Simulation summary

When the reaction Se-Se + H2 → Se-H + H-Se of one molecule with one Se-Se bond in GeSe2 in non-crystalline form (at one 2.41 Å bond picked for a low transition state, with the attacked Se bonded to 1 Ge and 1 Se, and the leaving Se to 1 Se and 1 Ge at an angle of 96° to the bond, before the molecule comes) is calculated with r²SCAN+rVV10 (remark: a learned potential made the glass), the Bader charge on Se at the site of attack is -0.25 e and the net atomic charge of the leaving Se from Bader analysis is -0.23 e.